Simulation summary

compound  space group  system  method  result
Au3Cu  Pmmn  +1.6% biaxial strain in the (001) plane  r2SCAN  longest Cu bond length in the first coordination shell 2.897 angstrom; strain along the (001) plane normal -2.034 %
Cu2ZnSi2  C2/m  +2% biaxial strain in the (001) plane  r2SCAN  longest Cu bond length in the first coordination shell 2.715 angstrom; strain along the (001) plane normal -1.683 %
AgAuCu4  C2/m  -1.5% uniaxial strain along [010]  r2SCAN  longest Cu bond length in the first coordination shell 2.883 angstrom; average Poisson strain 0.704 %
AgCu4Pt3  Pmm2  -  r2SCAN  longest Cu bond length in the first coordination shell 2.817 angstrom
Rh2NiCuAl4  Amm2  at 10 GPa  r2SCAN  longest Cu bond length in the first coordination shell 3.139 angstrom; relative volume change -4.799 %
Ag5Cu  Cmmm  +3% biaxial strain in the (001) plane  r2SCAN  longest Cu bond length in the first coordination shell 2.915 angstrom; strain along the (001) plane normal -4.916 %
Cu9Ni  Cm  -3% uniaxial strain along [001]  r2SCAN  longest Cu bond length in the first coordination shell 2.624 angstrom; average Poisson strain 1.212 %
Lu3CuO6  P-1  +3% uniaxial strain along [010]  r2SCAN  longest Cu bond length in the first coordination shell 1.910 angstrom; average Poisson strain -0.785 %
η2-AlCu  C2/m  +0.75% biaxial strain in the (001) plane  r2SCAN  longest Cu bond length in the first coordination shell 2.733 angstrom; strain along the (001) plane normal -0.494 %
Al3CuTi2W10  Fmm2  +1.5% biaxial strain in the (001) plane  r2SCAN  longest Cu bond length in the first coordination shell 2.812 angstrom; strain along the (001) plane normal -0.896 %
Ir3Fe3Cu2  Cmmm  -1.2% biaxial strain in the (001) plane  PBEsol  longest Cu bond length in the first coordination shell 2.648 angstrom; strain along the (001) plane normal 1.367 %
Cu2SnTe3  Imm2  -  r2SCAN  longest Cu bond length in the first coordination shell 2.587 angstrom
ordered InCuHfSe2.5S0.5  Pm  -3% uniaxial strain along [100]  r2SCAN  longest Cu bond length in the first coordination shell 2.697 angstrom; average Poisson strain 1.156 %
AsCaCu4Sb  Cmmm  -  r2SCAN  longest Cu bond length in the first coordination shell 2.911 angstrom
CuInTe2  Pmn21  +1.5% biaxial strain in the (001) plane  r2SCAN  longest Cu bond length in the first coordination shell 2.657 angstrom; strain along the (001) plane normal -1.840 %
Cu2SiSe3  Cc  -1.6% biaxial strain in the (010) plane  r2SCAN  longest Cu bond length in the first coordination shell 2.432 angstrom; strain along the (010) plane normal 1.234 %
AgCuO4Pd  Imma  -0.5% biaxial strain in the (001) plane  r2SCAN  longest Cu bond length in the first coordination shell 1.912 angstrom; strain along the (001) plane normal 0.636 %
CdCu2Se2SiTe2  Fmm2  -2.25% biaxial strain in the (100) plane  HSE06  longest Cu bond length in the first coordination shell 2.557 angstrom; strain along the (100) plane normal 1.936 %
SrCaPd2CuGe3  P1  -  r2SCAN  longest Cu bond length in the first coordination shell 2.412 angstrom
Cu2Gd  Imma  +3% biaxial strain in the (001) plane  PBEsol  longest Cu bond length in the first coordination shell 3.187 angstrom; strain along the (001) plane normal -3.222 %
Cd5Cu  Cmmm  -  r2SCAN  longest Cu bond length in the first coordination shell 3.044 angstrom
Al4CuRu  C2/m  -1.5% uniaxial strain along [100]  r2SCAN  longest Cu bond length in the first coordination shell 3.188 angstrom; average Poisson strain 0.565 %
CuOSc3  Cmcm  at 1.5 GPa  r2SCAN  longest Cu bond length in the first coordination shell 2.986 angstrom; relative volume change -1.367 %
CuNa2S4Sb  Amm2  -  r2SCAN  longest Cu bond length in the first coordination shell 2.439 angstrom
Cu5S7Sn2  C2  -1.2% biaxial strain in the (100) plane  r2SCAN  longest Cu bond length in the first coordination shell 2.317 angstrom; strain along the (100) plane normal 1.445 %
Cu2GeSe3  Cmc21  -1% biaxial strain in the (010) plane  HSE06  longest Cu bond length in the first coordination shell 2.439 angstrom; strain along the (010) plane normal 0.795 %
Cu4Fr3Rb  Pmmm  +1% biaxial strain in the (001) plane  r2SCAN  longest Cu bond length in the first coordination shell 4.418 angstrom
CuMnZr2  Immm  -3% biaxial strain in the (001) plane  r2SCAN  longest Cu bond length in the first coordination shell 3.296 angstrom; strain along the (001) plane normal 3.474 %
α-BaCu2Se2  -  -  r2SCAN  longest Cu bond length in the first coordination shell 2.738 angstrom
C2CuN3  Cmcm  +1% uniaxial strain along [001]  HSE06+D3  longest Cu bond length in the first coordination shell 1.810 angstrom
CuNiSbS3  P212121  -0.5% biaxial strain in the (001) plane  r2SCAN  longest Cu bond length in the first coordination shell 2.278 angstrom; strain along the (001) plane normal 0.391 %
IrCu3  C2/m  -1% biaxial strain in the (001) plane  r2SCAN  longest Cu bond length in the first coordination shell 2.634 angstrom; strain along the (001) plane normal 1.419 %